Calculated properties

(101) surface of α-cristobalite SiO2 with 4.9 Q³ silanols/nm², band of the bend of OH bonded to Si (mixed with the Si-O stretch of OH bonded to Si; motion of the slab's own bonds; the 3rd highest in wavenumber of 3 such; 2 modes per cell) at the reacting site before the step Zr-O-H* + HfCl4 → Zr-O-HfCl3* + HCl (earlier: ZrCl4 binds at O-H and loses Cl as HCl, then H2O replaces the grafted group's Cl with OH, releasing HCl (three times)), A_cell = 1.6 nm² by GGA-PBEsol (remark: not checked against measurements) -> I_IR per cell (E ⊥ surface) 28 km/mol
otherwise hydrogen-covered silicon (110) face, band of the rock of CH3 bonded to Si (mixed with the wag of SiH2 bonded to C and Ge; 2 modes per cell) at the reacting site after the step SiH3CH3(g) → SiH2CH3* + H* (at two bonded surface atoms (bare Ge and bare Ge)), A_cell = 1.3 nm² by rev-vdW-DF2 (remark: not checked against measurements; the product may have lower forms) -> I_IR per cell (E ⊥ surface) 100 km/mol